## Tb2SnS5 (terbium tin sulfide) (No. 55)
r2SCAN meta-GGA results
density-of-states mass of conduction electrons: 0.26 m₀
Nc at 300 K: 3.3e+18 cm^-3
E_CB2 − E_CB1: 1.09 eV
mh: 1.0 m₀
mdh*: 1.7 m₀
effective density of states in the valence band at 300 K: 5.5e+19 cm^-3

## Rb2KAu3Bi2 (R-3m)
r2SCAN+rVV10 results
density-of-states mass of conduction electrons: 0.47 m₀
Nc at 300 K: 8.1e+18 cm^-3
E_CB2 − E_CB1: 0.79 eV
mh: 0.52 m₀
mdh*: 3.0 m₀
effective density of states in the valence band at 300 K: 1.3e+20 cm^-3

## Sr3OS2 (No. 15)
r2SCAN meta-GGA results
density-of-states mass of conduction electrons: 1.0 m₀
Nc at 300 K: 2.6e+19 cm^-3
E_CB2 − E_CB1: 0.00 eV
mh: 0.81 m₀
mdh*: 1.0 m₀
effective density of states in the valence band at 300 K: 2.6e+19 cm^-3

## Sm2ThS5 (Pnma)
r2SCAN meta-GGA results
density-of-states mass of conduction electrons: 0.75 m₀
Nc at 300 K: 1.6e+19 cm^-3
E_CB2 − E_CB1: 0.36 eV
mh: 1.0 m₀
mdh*: 2.2 m₀
effective density of states in the valence band at 300 K: 8.3e+19 cm^-3

## Sr2LaPaO6 (P21/c)
r2SCAN meta-GGA results
density-of-states mass of conduction electrons: 15 m₀
Nc at 300 K: 1.4e+21 cm^-3
E_CB2 − E_CB1: 0.00 eV
mh: 2.7 m₀
mdh*: 5.3 m₀
effective density of states in the valence band at 300 K: 3e+20 cm^-3

## Fr2TlEuF6 (francium thallium europium fluoride) (No. 225)
r2SCAN meta-GGA results
density-of-states mass of conduction electrons: 11 m₀
Nc at 300 K: 8.8e+20 cm^-3
energy of the next same-spin conduction band above the lowest conduction band: 3.73 eV
mh: 1.6 m₀
mdh*: 1.7 m₀
effective density of states in the valence band at 300 K: 5.4e+19 cm^-3

## CaBi4O9 (P2/c)
r2SCAN meta-GGA results
density-of-states mass of conduction electrons: 1.7 m₀
Nc at 300 K: 5.4e+19 cm^-3
E_CB2 − E_CB1: 0.07 eV
mh: 2.7 m₀
mdh*: 3.2 m₀
effective density of states in the valence band at 300 K: 1.4e+20 cm^-3

## CrTiF5 (chromium titanium fluoride) (No. 12)
r2SCAN+U results
density-of-states mass of conduction electrons: 17 m₀
Nc at 300 K: 1.7e+21 cm^-3
energy of the next same-spin conduction band above the lowest conduction band: 0.01 eV
mdh*: 36 m₀
effective density of states in the valence band at 300 K: 5.3e+21 cm^-3
valence-band separation Ev1 − Ev2 within the VBM spin channel: 0.56 eV

## Cs2CeNp3O12 (cesium cerium neptunium oxide) (No. 166)
r2SCAN meta-GGA results
density-of-states mass of conduction electrons: 29 m₀
Nc at 300 K: 3.9e+21 cm^-3
energy of the next same-spin conduction band above the lowest conduction band: 0.13 eV
energy separation to the opposite-spin conduction band minimum: 0.01 eV
mdh*: 22 m₀
effective density of states in the valence band at 300 K: 2.6e+21 cm^-3

## Na3CeHo2S6 (sodium cerium holmium sulfide) (No. 12)
r2SCAN meta-GGA results
density-of-states mass of conduction electrons: 1.7 m₀
Nc at 300 K: 5.4e+19 cm^-3
energy of the next same-spin conduction band above the lowest conduction band: 0.09 eV
mdh*: 23 m₀
effective density of states in the valence band at 300 K: 2.9e+21 cm^-3
valence-band separation Ev1 − Ev2 within the VBM spin channel: 1.99 eV

## YAuS2 (yttrium gold sulfide) (No. 194)
r2SCAN+rVV10 results
density-of-states mass of conduction electrons: 1.7 m₀
Nc at 300 K: 5.5e+19 cm^-3
E_CB2 − E_CB1: 0.55 eV
mh: 0.58 m₀
mdh*: 0.96 m₀
effective density of states in the valence band at 300 K: 2.4e+19 cm^-3

## PaPuMoO6 (protactinium plutonium molybdenum oxide) (No. 163)
r2SCAN meta-GGA results
density-of-states mass of conduction electrons: 2.0 m₀
Nc at 300 K: 7.2e+19 cm^-3
energy of the next same-spin conduction band above the lowest conduction band: 0.03 eV
energy separation to the opposite-spin conduction band minimum: 0.84 eV
mh: 4.4 m₀
mdh*: 8.2 m₀

## CsBiS2 (cesium bismuth sulfide) (No. 166)
r2SCAN+rVV10 results
density-of-states mass of conduction electrons: 0.38 m₀
Nc at 300 K: 5.8e+18 cm^-3
E_CB2 − E_CB1: 1.38 eV
mh: 1.1 m₀
mdh*: 4.9 m₀
effective density of states in the valence band at 300 K: 2.7e+20 cm^-3

## K5AuSb2 (potassium gold antimonide) (No. 166)
r2SCAN+rVV10 results
density-of-states mass of conduction electrons: 1.8 m₀
Nc at 300 K: 6e+19 cm^-3
E_CB2 − E_CB1: 0.93 eV
mh: 2.5 m₀
mdh*: 6.6 m₀
effective density of states in the valence band at 300 K: 4.3e+20 cm^-3

## RbDyZnTe3 (rubidium dysprosium zinc telluride) (No. 63)
r2SCAN+rVV10 results
density-of-states mass of conduction electrons: 1.1 m₀
Nc at 300 K: 2.7e+19 cm^-3
E_CB2 − E_CB1: 0.23 eV
mh: 0.44 m₀
mdh*: 0.72 m₀
effective density of states in the valence band at 300 K: 1.5e+19 cm^-3

## ferric fluoride (FeF3) (No. 148)
r2SCAN+U+rVV10 results
density-of-states mass of conduction electrons: 33 m₀
Nc at 300 K: 4.8e+21 cm^-3
energy of the next same-spin conduction band above the lowest conduction band: 0.01 eV
mh: 17 m₀
mdh*: 17 m₀
effective density of states in the valence band at 300 K: 1.7e+21 cm^-3

## ordered Ge0.75Si0.25O2 (No. 154)
r2SCAN meta-GGA results
density-of-states mass of conduction electrons: 0.47 m₀
Nc at 300 K: 8e+18 cm^-3
E_CB2 − E_CB1: 1.50 eV
mh: 14 m₀
mdh*: 16 m₀
effective density of states in the valence band at 300 K: 1.5e+21 cm^-3

## CaI2·2H2O (No. 12)
r2SCAN+rVV10 results
density-of-states mass of conduction electrons: 0.44 m₀
Nc at 300 K: 7.2e+18 cm^-3
E_CB2 − E_CB1: 0.03 eV
mh: 1.1 m₀
mdh*: 2.4 m₀
effective density of states in the valence band at 300 K: 9.3e+19 cm^-3

## Zn2SiTe4 (I-42m)
r2SCAN+rVV10 results
density-of-states mass of conduction electrons: 0.57 m₀
Nc at 300 K: 1.1e+19 cm^-3
E_CB2 − E_CB1: 0.65 eV
mh: 0.67 m₀
mdh*: 3.8 m₀
effective density of states in the valence band at 300 K: 1.9e+20 cm^-3

## CaTi2WO8 (calcium titanium tungsten oxide) (No. 12)
r2SCAN meta-GGA results
density-of-states mass of conduction electrons: 2.1 m₀
Nc at 300 K: 7.5e+19 cm^-3
E_CB2 − E_CB1: 0.17 eV
mh: 2.2 m₀
mdh*: 2.2 m₀
effective density of states in the valence band at 300 K: 8e+19 cm^-3

## Al2TiCl8 (P21/c)
r2SCAN+U+rVV10 results
density-of-states mass of conduction electrons: 17 m₀
Nc at 300 K: 1.7e+21 cm^-3
energy of the next same-spin conduction band above the lowest conduction band: 0.00 eV
mdh*: 22 m₀
effective density of states in the valence band at 300 K: 2.5e+21 cm^-3
valence-band separation Ev1 − Ev2 within the VBM spin channel: 0.00 eV

## Pr5Si2O8(SeO3)3F (P-1)
r2SCAN meta-GGA results
density-of-states mass of conduction electrons: 6.6 m₀
Nc at 300 K: 4.2e+20 cm^-3
E_CB2 − E_CB1: 0.03 eV
mh: 6.2 m₀
mdh*: 6.4 m₀
effective density of states in the valence band at 300 K: 4.1e+20 cm^-3

## Cs2Cd(SeO3)2 (No. 166)
r2SCAN meta-GGA results
density-of-states mass of conduction electrons: 0.83 m₀
Nc at 300 K: 1.9e+19 cm^-3
E_CB2 − E_CB1: 0.83 eV
mh: 7.8 m₀
mdh*: 25 m₀
effective density of states in the valence band at 300 K: 3.1e+21 cm^-3

## Rb2(NH3)2C2 (No. 12)
r2SCAN meta-GGA results
density-of-states mass of conduction electrons: 1.7 m₀
Nc at 300 K: 5.7e+19 cm^-3
E_CB2 − E_CB1: 0.26 eV
mh: 14 m₀
mdh*: 16 m₀
effective density of states in the valence band at 300 K: 1.6e+21 cm^-3

## NaLa5Se8 (sodium lanthanum selenide) (No. 82)
r2SCAN+rVV10 results
density-of-states mass of conduction electrons: 0.73 m₀
Nc at 300 K: 1.6e+19 cm^-3
E_CB2 − E_CB1: 0.15 eV
mh: 1.1 m₀
mdh*: 4.4 m₀
effective density of states in the valence band at 300 K: 2.3e+20 cm^-3

## Gd5Mo2O12 (gadolinium molybdenum oxide) (No. 1)
r2SCAN+U results
density-of-states mass of conduction electrons: 5.2 m₀
Nc at 300 K: 3e+20 cm^-3
energy of the next same-spin conduction band above the lowest conduction band: 0.05 eV
energy separation to the opposite-spin conduction band minimum: 0.00 eV
mh: 19 m₀
mdh*: 7.7 m₀

## Li4FeAsO6 (No. 5)
r2SCAN+U results
density-of-states mass of conduction electrons: 12 m₀
Nc at 300 K: 1e+21 cm^-3
energy of the next same-spin conduction band above the lowest conduction band: 0.06 eV
mh: 5.0 m₀
mdh*: 6.4 m₀
effective density of states in the valence band at 300 K: 4.1e+20 cm^-3

## pyrochlore Mn2In2O7
r2SCAN+U results
density-of-states mass of conduction electrons: 0.25 m₀
Nc at 300 K: 3.1e+18 cm^-3
energy of the next same-spin conduction band above the lowest conduction band: 1.03 eV
energy separation to the opposite-spin conduction band minimum: 0.37 eV
mh: 4.3 m₀
mdh*: 14 m₀

## AcNbVO6 (C2)
r2SCAN+U results
density-of-states mass of conduction electrons: 13 m₀
Nc at 300 K: 1.2e+21 cm^-3
energy of the next same-spin conduction band above the lowest conduction band: 0.03 eV
energy separation to the opposite-spin conduction band minimum: 0.68 eV
mh: 9.3 m₀
mdh*: 12 m₀

## Tl2ReI2Cl4 (No. 12)
r2SCAN+rVV10 results
density-of-states mass of conduction electrons: 6.5 m₀
Nc at 300 K: 4.2e+20 cm^-3
energy of the next same-spin conduction band above the lowest conduction band: 0.00 eV
mh: 1.9 m₀
mdh*: 3.4 m₀
effective density of states in the valence band at 300 K: 1.6e+20 cm^-3

## Li3(NH)(NH2) (No. 6)
r2SCAN meta-GGA results
density-of-states mass of conduction electrons: 0.50 m₀
Nc at 300 K: 8.9e+18 cm^-3
E_CB2 − E_CB1: 2.12 eV
mh: 2.0 m₀
mdh*: 5.0 m₀
effective density of states in the valence band at 300 K: 2.8e+20 cm^-3

## Ba2Ga2O5 (Imma)
r2SCAN meta-GGA results
density-of-states mass of conduction electrons: 0.24 m₀
Nc at 300 K: 3e+18 cm^-3
E_CB2 − E_CB1: 2.60 eV
mh: 2.0 m₀
mdh*: 5.8 m₀
effective density of states in the valence band at 300 K: 3.5e+20 cm^-3